Compound  Space group  Theory  Result
Pt₂Rb₃O₄  Cmcm  r2SCAN  Bader volume averaged over Rb sites 25.9 Å³; Bader volume averaged over Pt sites 22.1 Å³; Bader volume averaged over O sites 14.1 Å³
ordered MgIn₀.₈Al₀.₂  P4/mmm  r2SCAN  Bader volume averaged over Mg sites 7.6 Å³; Bader volume averaged over In sites 37.3 Å³; Bader volume averaged over Al sites 33.1 Å³
NiAs-type MgSe  P6₃/mmc  r2SCAN  Bader volume averaged over Mg sites 6.0 Å³; Bader volume averaged over Se sites 35.1 Å³
BiAu₁₄Ag  P4/mmm  r2SCAN  Bader volume averaged over Ag sites 15.8 Å³; Bader volume averaged over Au sites 18.4 Å³; Bader volume averaged over Bi sites 19.1 Å³
GaAgRuLa₂  P2₁/m  r2SCAN  Bader volume averaged over La sites 24.7 Å³; Bader volume averaged over Ru sites 24.4 Å³; Bader volume averaged over Ag sites 29.2 Å³; Bader volume averaged over Ga sites 20.3 Å³
Pt₃IrSr₂Si₄  P-4m2  r2SCAN  Bader volume averaged over Sr sites 16.4 Å³; Bader volume averaged over Ir sites 22.7 Å³; Bader volume averaged over Pt sites 24.3 Å³; Bader volume averaged over Si sites 12.8 Å³
Nd₇S₆Cl₉  P2/c  r2SCAN+rVV10  Bader volume averaged over Nd sites 18.8 Å³; Bader volume averaged over S sites 29.0 Å³; Bader volume averaged over Cl sites 28.3 Å³
KTlBaF6  P-31c  r2SCAN  Bader volume averaged over K sites 19.6 Å³; Bader volume averaged over Tl sites 15.3 Å³; Bader volume averaged over Ba sites 27.1 Å³; Bader volume averaged over F sites 18.6 Å³
C4H6F4Li2N2O11S4  P-1  r2SCAN+rVV10  Bader volume averaged over F sites 15.8 Å³
Pa2N2Po  I4/mmm  r2SCAN  Bader volume averaged over Pa sites 20.0 Å³; Bader volume averaged over N sites 12.8 Å³; Bader volume averaged over Po sites 36.6 Å³
Ba₂OSe  Pmn2₁  r2SCAN+rVV10  Bader volume averaged over Ba sites 27.2 Å³; Bader volume averaged over O sites 19.8 Å³; Bader volume averaged over Se sites 40.0 Å³
V₂NiO₆  Amm2  r2SCAN+U  Bader volume averaged over Ni sites 10.5 Å³; Bader volume averaged over V sites 7.1 Å³; Bader volume averaged over O sites 16.5 Å³
Zn₉AgMn₂  P4/mmm  r2SCAN  Bader volume averaged over Mn sites 12.8 Å³; Bader volume averaged over Ag sites 17.7 Å³; Bader volume averaged over Zn sites 14.1 Å³
LiCuF2  R-3m  r2SCAN  Bader volume averaged over Li sites 2.7 Å³; Bader volume averaged over Cu sites 13.8 Å³; Bader volume averaged over F sites 12.4 Å³
Sc₃Si₂  P4/mbm  r2SCAN  Bader volume averaged over Sc sites 13.8 Å³; Bader volume averaged over Si sites 27.7 Å³
SrCu2O2  I41/amd  r2SCAN  Bader volume averaged over Sr sites 16.8 Å³; Bader volume averaged over Cu sites 14.8 Å³; Bader volume averaged over O sites 13.3 Å³